| Compound | Space group | Case | Functional | Remark | Energy of formation [eV] |
|---|---|---|---|---|---|
| HfCoAl | P31m, #157 | neutral Co vacancy (VCo) (6-fold site), 27-atom cell, chemical potentials of the pure elements | r2SCAN meta-GGA | - | 0.67 |
| ordered Hf0.2Ti0.8C | I4/m, #87 | neutral Hf vacancy (VHf), 40-atom cell, chemical potentials of the pure elements | TPSS | doubtful: it includes the strain energy of another functional's geometry | 8.97 |
| Ba4N2HBr | R-3m | neutral Ba vacancy (6-fold site), 32-atom cell, from the pure elements | r2SCAN+D3(BJ)-ATM | - | 4.00 |
| SrYPb6 | Fm-3m | neutral Sr-on-Pb antisite, 32-atom cell, from the pure elements | DFT (PBEsol) | - | -0.18 |